With DFT-r2SCAN, we obtain for the a-type threading dislocation in AlN (space group P6₃mc) (Burgers vector 1/3⟨11-20⟩, line along [0001], glide plane (1-100), core structure: open 10 ring, dipole array with cores 18 Å apart) (remark: this method missed its lab check; depends a little on where the elastic correction puts the line; microscopy shows another core structure; its two lowest structures tie in other cells; the structures' cores lie at unlike spacings) an excess core energy per unit length over the most stable r2SCAN core structure of 0.148 eV/Å.

With HSE06 on r2SCAN geometries, we obtain for the perfect dislocation of pure screw character in AlSb (space group F4̄3m) (Burgers vector 1/2⟨110⟩, line along ⟨110⟩, core structure: glide set, reconstructed with a double period, dipole array with cores 21 Å apart) (remark: the same calculation in r2SCAN missed its lab check; the lowest core is split in two, so its energy depends on the cell) an excess core energy per unit length over the most stable r2SCAN core structure of 0.047 eV/Å.

With HSE06 on r2SCAN geometries, we obtain for 90° Shockley partials in GaAs (space group F4̄3m) (Burgers vector 1/6⟨112⟩, line along ⟨110⟩, glide plane (111), core structure: glide set, with the single-period reconstruction, dipole array with cores 20 Å apart) (remark: the same calculation in r2SCAN missed its lab check; the cell has little or no gap, so it may not be converged) a core energy relative to the lowest-energy core structure in r2SCAN, average of the As and Ga cores of 0.061 eV/Å.

Calculations on the undissociated 60° dislocation in AlP (space group F4̄3m) (Burgers vector 1/2⟨110⟩, line along ⟨110⟩, glide plane (111), core structure: shuffle set, with a fivefold column, dipole array with cores 18 Å apart) with DFT-r2SCAN (remark: this method missed its lab check; depends a little on where the elastic correction puts the line) yield a core energy relative to the lowest-energy core structure in r2SCAN, average of the Al and P cores of 0.133 eV/Å.